Computed values

* diamond cubic Si, iron at a substitutional site, charge 0, spin 2, about Cs symmetry, nucleus: Si with 3 Si at 2.34 to 2.35 Å and 1 Fe at 2.39 Å, 2.39 Å from the atom with the most spin: DD-PBE0 on HSE06 geometries (remark: the isotropic part lacks core polarization) ²⁹Si isotropic hf coupling (A_xx + A_yy + A_zz)/3 -9.12 MHz, ²⁹Si anisotropic HFCC A_aniso (A∥ = A_iso + 2A_aniso) -4.19 MHz